Calculated properties

Compound & Space group & Case & Method & Nearest P–Ta separation [angstrom] & Nearest P–N separation [angstrom] & P–vacancy distance (vacancy on the nearest ideal N site) [angstrom] \\
\hline
TaN (tantalum(III) nitride) & P6̄2m & Pᵢ migration, equilibrium configuration P replacing N (host N ejected), highest transition state on the [001] path, 5 Ta and 5 N nearest neighbours, N sublattice displaced off ideal sites & r²SCAN & 2.25 & 2.71 & 0.13 \\